Calculated properties

Task: estimate the DD-PBE0 on HSE06 geometries result for N on O's site next to Sc on Zr's site in monoclinic ZrO2 (P21/c) (charge +1, spin 1/2, on the O site with 3 Zr at a mean 2.09 Å, about C1 symmetry, nucleus: Sc with 6 O at 2.06 to 2.27 Å and 1 N at 2.13 Å, part of the defect, 2.13 Å from the atom with the most spin) (remark: not checked against measurements).
Answer: quadrupole coupling eQVzz/h of ⁴⁵Sc 22.1 MHz

Q: What does PBEsol on HSE06 geometries give for C on Si's site next to Sc on Si's site in 4H-SiC (P63mc) (4H polytype, charge 0, spin 1/2, on the hexagonal site of Si and the quasi-cubic site of Si, about Cs symmetry, nucleus: Sc with 4 C at 2.10 to 2.23 Å, part of the defect, 3.0 Å from the atom with the most spin) (remark: not checked against measurements; the sign means little, as η is near 1)?
A: The quadrupole coupling eQVzz/h of ⁴⁵Sc is 11.1 MHz.